When Ga2InPSb2 in P3m1 (at 6 GPa) is calculated with r2SCAN+SOC, the average DOS within approximately ±0.2 eV of the Fermi level is 0.064 states/eV per atom. We ran HSE06 on the W-Mn-Ru-Al compound WMnRuAl in F-43m (remark: without LO-TO splitting) and found that its maximum zone-center phonon frequency (no LO-TO splitting) is 341 cm⁻¹. We ran PBEsol on the Ca-Ni-Cu compound Ca2NiCu in Amm2 and found that its density is 3.864 g/cm3, its ⟨d_NN⟩ is 2.647 Å, its a is 4.038 Å, its b is 4.088 Å, its c is 10.54 Å and its average distance from the Ca site to its 7 nearest neighbors is 3.007 Å. We ran EV93 on Ag2BiGaTe4 in I-4 and found that its orientationally averaged electronic relative permittivity ε_r,∞ is 10.37 and its n_∞ (orientational average) is 3.220.